First-principles data

DFT (r2SCAN) gives Bi2Si3O9 (#176) a thermal expansion at 300 K (a) of 6.8 ppm/K, a thermal expansion at 300 K (b) of 6.8 ppm/K and a thermal expansion at 300 K (c) of 4.1 ppm/K.

r²SCAN+U predicts that BaCr2O4 (#59) has a thermal expansion at 300 K (a) of 5.0 ppm/K, a thermal expansion at 300 K (b) of 8.2 ppm/K and a thermal expansion at 300 K (c) of 6.5 ppm/K.

DFT (r2SCAN) gives layered hexagonal MgMoN2 a thermal expansion at 300 K (a) of 5.3 ppm/K, a thermal expansion at 300 K (b) of 5.3 ppm/K and a thermal expansion at 300 K (c) of 6.1 ppm/K.

r²SCAN+rVV10 predicts that GeTe2 (I-42d) has a thermal expansion at 300 K (a) of 8.3 ppm/K, a thermal expansion at 300 K (b) of 8.3 ppm/K and a thermal expansion at 300 K (c) of 12.7 ppm/K.